[rev-vdW-DF2] scission of surface-bound Mo(CO)₃ into surface-bound Mo(CO)₂ and CO on Mo(321) (remark: this method puts whole depositions too far uphill): reaction energy (each species adsorbed separately) = -0.20 eV
[ωB97M-V//r2SCAN+rVV10] amorphous SiO₂ with 4.1 OH per 100 Å² of surface, reaction O-H* + Si3H8 → O-SiH(SiH3)2* + H2, A = 1.45 nm² per cell (remark: not checked against measurements; one patch of a glass that a learned potential made; the slab has a lower form): reaction energy (from the separated reactants to the adsorbed products) = -1.07 eV, reaction energy (from the separated reactants to the separated products) = -1.02 eV, desorption energy of the gaseous product = 0.05 eV
[RPBE//rev-vdW-DF2] surface reaction CH₃C(CH₂)CH₂(ads) → tmm(ads) + H(ads) on Ru(0001), tmm: trimethylenemethane (remark: not checked against measurements): reaction energy (each species adsorbed separately) = -0.44 eV